Simulation summary

| Formula | Space group | System | Functional | Volume per atom [A^3/atom] |
|---|---|---|---|---|
| gallium scandium oxide (GaScO3) | P3m1 | - | MACE-MPA-0+D3(BJ) (machine-learned potential) | 11.9 |
| ordered Mo0.75W0.25S2 | Imm2 | under biaxial strain of -1% in the (010) plane | r²SCAN+D3(BJ) | 17.6 |